Calculations on Sr4Ni4SbAs3N2 (P1) with HSE06 (remark: doubtful: it includes the strain energy of another functional's geometry) yield an alloy formation enthalpy from the C2/m parent compounds Sr2Ni2As2N and Sr2Ni2Sb2N of 10.32 meV atom⁻¹. Calculations on Sr2Ni2SbAsN (P1) with WC (remark: doubtful: it includes the strain energy of another functional's geometry) yield an alloy formation enthalpy from the C2/m parent compounds Sr2Ni2As2N and Sr2Ni2Sb2N of 17.64 meV atom⁻¹.